DFT results

compound  symmetry  system  method  Curie temperature T_C by total-energy mapping [K]
Sr2Ni2O5  Pbam  -  r2SCAN+U fit to orders, Monte Carlo  463
Co₇K₉O₁₆  P2  transition: Curie  r2SCAN+U fit to orders, Monte Carlo  473
V₂O₃  Pbcn  -  r2SCAN+U fit to orders, Monte Carlo  120
Fe₂Zn₃SiS₈  Pc  transition: Curie  r2SCAN fit to orders, Monte Carlo  688
FeNiY₂O₆  P2₁/c  -  r2SCAN+U fit to orders, Monte Carlo  232
W₂La₂O₇  I4₁/a  transition: Curie  r2SCAN+U fit to orders, Monte Carlo  152
Mn₅O₈  R3̄  transition: Curie  r2SCAN+U fit to orders, Monte Carlo  286
CrNiAc₂O₆  C2/m  -  r2SCAN+U fit to orders, Monte Carlo  129